DFT results

formula & space group & system & functional & remark & result \\
\hline
gaseous GeBr2 & - & name: dibromogermylene & ωB97M-V without VV10//ωB97X-D3(BJ) & - & μ 2.04 D \\
the gas-phase reaction HfCp2Cl2 + HOSiH2OSiH2OH → Hf(OSiH2OSiH2OH)Cp2Cl + HCl & - & path: proton relay through the neighboring OH; second reactant: a molecular model of a pair of neighbouring silanols; surface modeled: silica & transition-state theory with Eckart tunneling on PW6B95-D3(BJ)//ωB97X-D3(BJ) & not checked against measurements; the direct proton transfer may be lower & log10 rate constant (cm3 molecule-1 s-1, 100 °C, high-P limit) -20.0; log10 rate constant (cm3 molecule-1 s-1, 200 °C, high-P limit) -19.5; log10 rate constant (cm3 molecule-1 s-1, 300 °C, high-P limit) -19.2; log10 rate constant (cm3 molecule-1 s-1, 400 °C, high-P limit) -19.0 \\
a-InGaZnO4 model prepared by cooling at 270 K/ps & - & O atom (neighbours In at 2.03 Å (which has 5 O), In at 2.04 Å (5 O), In at 2.36 Å (6 O); 3.99 Å from the defect) at an O vacancy (charge 0; the missing O was bonded to 1 In, 1 Ga and 2 Zn; nearest metals In at 1.6 Å, Zn at 1.8 Å, Ga at 2.3 Å, Zn at 2.8 Å and Ga at 3.4 Å) & LAK ΔSCF on r2SCAN geometries & not checked against measurements; a learned potential made the glass & O 1s binding energy relative to the average for oxygen in the defect-free film -1.04 eV \\
amorphous In-Ga-Zn oxide (In:Ga:Zn = 2:1:1) & - & O atom (of a hydroxyl; neighbours In at 2.07 Å (which has 5 O), Zn at 2.15 Å (4 O); H at 0.976 Å; 0.98 Å from the defect) at an O vacancy holding two H (charge +2; as one H on metal and a hydroxyl; the missing O was bonded to 2 In and 2 Zn; nearest metals Zn at 1.9 Å, In at 2.2 Å, In at 2.2 Å, Zn at 2.6 Å and Zn at 3.5 Å) & r2SCAN ΔSCF & a learned potential made the glass; without the cell's charged background, about 0.2 eV higher per unit of positive charge & O 1s binding energy relative to the average for oxygen in the defect-free film 1.20 eV \\
Mo & Im-3m, #229 & (100) equi-biaxial tensile straining with free Poisson relaxation perpendicular to the plane & DFT-r2SCAN & not checked against measurements & ideal biaxial strength (first maximum of the true stress) 30.6 GPa; in-plane equibiaxial strain ΔL/L_0 at the stress peak 8.5 %; ideal-strength-to-biaxial-modulus ratio 0.057 \\
the gas-phase dissociative electron attachment e⁻ + Si(NCO)3 → Si(NCO)2 + NCO⁻ & - & - & B2GP-PLYP-D3(BJ)//ωB97X-D3(BJ) & not checked against measurements & thermodynamic threshold (T = 0 K) -0.19 eV \\
amorphous InGaZnO_x (In/Ga/Zn molar ratio 5/1/3) & - & O atom (bonded to 1 In and 3 Zn; 3.41 Å from the defect) at an O vacancy holding two H (charge 0; as two H on metals; the missing O was bonded to 3 In and 1 Zn; nearest metals In at 2.0 Å, In at 2.5 Å, Zn at 2.5 Å, In at 2.7 Å and In at 2.8 Å) & HSE06 on r2SCAN geometries & such values missed their lab check; a learned potential made the glass; includes a lasting rearrangement of the glass & electric quadrupole coupling constant C_Q of the O-17 nucleus 3.14 MHz \\
a Si vacancy near the interface of SiO2 on 4H-SiC(11-20) & - & 3.8 Å into the 4H-SiC from interface 2, at a site bonded to 4 C, Fermi level at the VBM of 4H-SiC, against Si & DFT-HSE06 & one site in one model; the defect moves or rebonds away from this site; not checked against measurements & E_f (q = +2) 4.11 eV; E_f (q = +1) 5.37 eV; E_f (q = 0) 7.41 eV \\
the reaction CH2C(O)CHCCHCH* → CH2C(O)CHCCHC* + H* on Rh(111) & - & - & rev-vdW-DF2 & not checked against measurements & energy change of the surface reaction, each species adsorbed on its own 0.03 eV \\
bare (110) face of tungsten & - & H2 adsorbed on a full inhibitor layer of bis(dimethylamino)dimethylsilane (bound by SiMe2(NMe2)2 → SiC4H12N* + C2H6N*; 1.3 per nm²), 1.48 nm² periodic slab model & transition-state theory on optB88-vdW//r2SCAN+rVV10 & r2SCAN+rVV10 missed its lab check on layers' densities and losses & decadic logarithm of the molecular desorption rate constant in s⁻¹ at 150 °C 11.9; decadic logarithm of the molecular desorption rate constant in s⁻¹ at 250 °C 11.9; decadic logarithm of the molecular desorption rate constant in s⁻¹ at 350 °C 11.8; decadic logarithm of the molecular desorption rate constant in s⁻¹ at 450 °C 11.8 \\
SiF2(OSiH3)2 + H2O2 → SiF2(OOH)(OSiH3) + SiH3(OH) (in water) & - & undissociated solutes at 1 mol L⁻¹ in pure water, no explicit solvent molecules & LC-ωPBE-D3(BJ)/SMD//B3LYP-D4 & checked against only a few measurements & Gibbs free energy of reaction at 25 °C 47.5 kJ/mol \\
bare m-HfO2(001) surface & - & Cl atom (in Cl3Ti; bonded to Ti, and to Hf of the surface) of reacted TiCl4 (split into Cl3Ti (on Hf and O) and Cl (on Hf)), surface concentration Γ = 0.95 nm⁻² & r2SCAN ΔSCF on r2SCAN+rVV10 geometries & not checked against measurements; the surface is metastable, as it has a lower form; other products may be lower & Cl 2p3/2 binding energy shift relative to Cl bonded to Ti in gas-phase TiCl4 -1.47 eV; initial-state contribution to the chlorine 2p3/2 chemical shift from chlorine bonded to titanium in TiCl4 vapour -0.32 eV; screening contribution to the Cl 2p3/2 binding energy shift with respect to Cl bound to Ti in gaseous TiCl4 -1.15 eV \\
H at an interstitial site in amorphous In-Ga oxide (In:Ga = 2:1 at. ratio) & - & total charge -1, r(H–Ga) = 1.57 Å, r(H–In) = 2.07 Å, r(H···O) = 2.52 Å to the nearest O & DFT-r2SCAN & a learned potential made the glass; this method's wavenumbers just missed their lab check & highest harmonic wavenumber of H 1956 cm⁻¹; Bader charge of H -0.48 e \\
NiSi & Pnma, #62 & random distribution of Si on the Ni sublattice, c = 6.2/100 per lattice site, or 12% relative to Ni sites only & r2SCAN on PBEsol geometries & a cell changed shape, which a film might not allow & DOS at E_F 0.32 states/(eV atom) \\
NH2/H-terminated Si(100)-(2×1) (one of each per dimer, all NH2 on the same side of the dimer row) & - & band of the umbrella of CH3 bonded to Si (3 modes per cell) at the reacting site after the step N-H* + SiMe3(NMe2) → N-SiMe3* + HNMe2, slab model with a cell area of 1.2 nm² & DFT-PBEsol & not checked against measurements; the product may have lower forms & per-cell infrared absorption intensity for light polarized normal to the surface 1.4 km/mol \\
wet-etch step in which aqueous HF cleaves the Ge-H bond of SiGe (modeled as the cluster GeH(SiH3)(OH)-H) & - & associative attack at 1 molar etchant, with 3 more water molecules included explicitly & r2SCAN-D4/SMD//B3LYP-D4 & this method missed its lab check; ωB97M-V's barriers for Ge and SiGe are far above those from measured etch rates & Gibbs free energy of activation ΔG‡ at 25 °C for the greatest climb from the reactants or any previously reached minimum 105.4 kJ/mol; lg(k/s⁻¹) per bond from Eyring theory at 25 °C and c(etchant) = 1 mol/L -5.7 \\
scission of NH2* into NH* and H* on Si-terminated MnP-type RhSi(011) (cell axes ordered b < a < c) & - & - & harmonic transition-state theory on r2SCAN+rVV10//rev-vdW-DF2 & the same calculation in rev-vdW-DF2 missed its lab check on barriers & log10 of the forward rate coefficient in s⁻¹ at 200 °C -6.7; log10 of the forward rate coefficient in s⁻¹ at 300 °C -3.3; log10 of the forward rate coefficient in s⁻¹ at 400 °C -1.0; log10 k_b (s⁻¹ per site, unit coverages) at 300 °C 8.2 \\
Si(OH)2F–OSiH3 + H3O⁺(aq) (Si–O acid hydrolysis, SiO2 cluster model) & - & associative attack at 1 molar etchant, with 6 more water molecules included explicitly & ωB97M-V/SMD//B3LYP-D4 & this method missed its lab check; probably too high, as the hydronium must stay beside the bond & IM3 adduct electronic energy (vs. free reactants) -19.0 kJ/mol; E_elec rel. to isolated reactants (TS4, Si-O breaking) -15.7 kJ/mol; electronic energy of the post-reaction complex with respect to the separated reactants -32.0 kJ/mol \\
amorphous-phase Al3O3N & - & one He atom & transition-state theory on rev-vdW-DF2 on r2SCAN+rVV10 geometries & not checked against measurements; a learned potential made the glass; uncertain by an order of magnitude or more; a real film may be far more permeable & common logarithm of the infinite-dilution permeability in mol m⁻¹ s⁻¹ Pa⁻¹ at T = 25 °C (median of 5 supercells) -47.1; common logarithm of the infinite-dilution permeability in mol m⁻¹ s⁻¹ Pa⁻¹ at T = 200 °C (median of 5 supercells) -34.7; common logarithm of the infinite-dilution permeability in mol m⁻¹ s⁻¹ Pa⁻¹ at T = 400 °C (median of 5 supercells) -28.4 \\
Mg-doped wurtzite ZnS with Mg on 8.33% of cation sites & - & zero pressure, one Zn44Mg4S48 SQS & r2SCAN+rVV10 & - & average Bader charge per Zn atom 0.97 e; average Bader charge per Mg atom 1.67 e; average Bader charge per S atom -1.03 e \\
amorphous InGaZnO_x (In/Ga/Zn molar ratio 1/4/1) & - & O atom (bonded to 2 Ga and 1 Zn; to 1 In, 1 Ga and 2 Zn without the defect; 3.51 Å from the defect) at an O vacancy holding one H (charge +1; as H on metal; the missing O was bonded to 1 In and 2 Ga; nearest metals Zn at 2.0 Å, In at 2.3 Å, Ga at 2.7 Å, Ga at 3.1 Å and Ga at 3.4 Å) & HSE06 on r2SCAN geometries & such values missed their lab check; a learned potential made the glass; includes a lasting rearrangement of the glass & electric quadrupole coupling constant C_Q of the O-17 nucleus -6.00 MHz \\
[In(C2H8N2)(H2O)4]³⁺ in aqueous solution & - & octahedral, singlet, ligand bound by 2 amine N; ligand, in any protonation state: ethylenediamine & B3LYP-D4/C-PCM with no outer waters & - & In–N_amine bond distance 2.240 Å; shortest In–OH2 bond length 2.218 Å; In–H2O bond length (max) 2.243 Å \\
reaction Al(acac)Cl2* → AlCl2* + acac* on Al-terminated θ-CuAl2(001) & - & acac: acetylacetonate & optB88-vdW//rev-vdW-DF2 & the same calculation in rev-vdW-DF2 missed its lab check; an adsorbate has partly split; DFT didn't follow the whole path & forward activation barrier from the adsorbed reactant 1.07 eV \\
α-Al2O3 (surface orientation (0001), no adsorbates) & - & ordered monolayer of the amine C4H11N (R-NH2 → RNH2*, R = butyl), molecular coverage 2.56 nm⁻², 1 per periodic cell & BEEF-vdW on rev-vdW-DF2 geometries & this kind of calculation missed its lab check; such changes were mostly too negative & ΔΦ (vacuum level shift, no band bending) -1.51 eV \\